Calculated properties

With HISS, we obtain for TiNbMo5 (Fmm2) a calculated bandgap energy of 0.00 eV.